Calculated properties

[DFT (PBEsol)] HfZrCN (space group P3m1), (11-20)-oriented surface, d_slab = 6.4 Å: D(E) averaged from about 0.2 eV below to about 0.2 eV above E_F = 0.533 states/eV per atom
[PBE+D2] body-centered cubic potassium, (1 1 1)-oriented surface, d_slab = 7.6 Å: D(E) averaged from about 0.2 eV below to about 0.2 eV above E_F = 0.887 states/eV per atom
[DFT (PBE)] MnP-type molybdenum monoarsenide (space group Pnma), (0 1 0)-oriented surface, d_slab = 10.1 Å: D(E) averaged from about 0.2 eV below to about 0.2 eV above E_F = 0.731 states/eV per atom
[r2SCAN meta-GGA] PdAl2 (space group Fm-3m), (3 1 1)-oriented surface, d_slab = 3.6 Å (remark: doubtful): D(E) averaged from about 0.2 eV below to about 0.2 eV above E_F = 0.655 states/eV per atom
[PBE+SOC] ordered Ta0.5Nb0.5C (space group P-6m2), (11-20)-oriented surface, d_slab = 7.4 Å: D(E) averaged from about 0.2 eV below to about 0.2 eV above E_F = 0.527 states/eV per atom
[rev-vdW-DF2] ordered CrSe0.5Te0.5 (space group P4mm), two-dimensional crystal, 3L (remark: doubtful): D(E) averaged from about 0.2 eV below to about 0.2 eV above E_F = 0.840 states/eV per atom, DOS spin polarization near E_F = 29.38 %
[DFT-LDA] Ru (ruthenium), (111)-cut slab, thickness ≈ 13 Å, Rh substituted for the outermost Ru: D(E) averaged from about 0.2 eV below to about 0.2 eV above E_F = 1.142 states/eV per atom
[DFT (PBE)] WMo (space group Pmmm), (001) surface, 6.7 Å film: D(E) averaged from about 0.2 eV below to about 0.2 eV above E_F = 0.869 states/eV per atom
[DFT (PBE)] TiSi2, (001) film, about 9 Å thick: D(E) averaged from about 0.2 eV below to about 0.2 eV above E_F = 0.806 states/eV per atom
[DFT (PBE)] NbMoN2 (space group P-6m2), (11-20) surface, 4.4 Å film: D(E) averaged from about 0.2 eV below to about 0.2 eV above E_F = 0.702 states/eV per atom
[DFT (PBE)] ordered W0.75Mo0.25Si2 (space group Immm), (0 1 0)-oriented surface, d_slab = 3.9 Å: D(E) averaged from about 0.2 eV below to about 0.2 eV above E_F = 1.123 states/eV per atom
[DFT-LDA] TiCo2Hg (space group Fm-3m) (remark: doubtful): D(E) averaged from about 0.2 eV below to about 0.2 eV above E_F = 0.416 states/eV per atom
[DFT (PBE)] GaBi (gallium bismuthide) (space group P4/nmm), (1 0 0)-oriented surface, d_slab = 4.7 Å: D(E) averaged from about 0.2 eV below to about 0.2 eV above E_F = 0.287 states/eV per atom
[rSCAN] ordered Ti0.5Zr0.5, (100)-cut slab, approximately 8 Å in thickness, {11-20}-oriented with respect to the parent hexagonal axes: D(E) averaged from about 0.2 eV below to about 0.2 eV above E_F = 1.037 states/eV per atom
[DFT (PBE)] TiMo4 (space group Fmmm), (010) surface, 6.8 Å film: D(E) averaged from about 0.2 eV below to about 0.2 eV above E_F = 1.209 states/eV per atom
[DFT (PBEsol)] SrLaI4 (space group C2/c), (0 0 1)-oriented surface, d_slab = 9.3 Å: D(E) averaged from about 0.2 eV below to about 0.2 eV above E_F = 0.571 states/eV per atom